{"formula": "tetragonal HgMgSe₂", "sg": "#122", "xc": "an independent-particle absorption spectrum (r2SCAN, shifted to HSE06's gap)", "long-wave birefringence by independent particles": 0.018, "spread of the onset of absorption between polarisations [eV]": 0.04, "long-wave refractive index by independent particles": 2.51, "electronic permittivity by independent particles": 6.31, "theoretical height of the onset of absorption above the band gap [eV]": 0.05}
{"formula": "LaOSe", "sg": "Cmce", "xc": "r2SCAN with independent particles and HSE06's gap, at long wavelengths", "long-wave birefringence by independent particles": 0.448, "long-wave refractive index by independent particles": 2.56}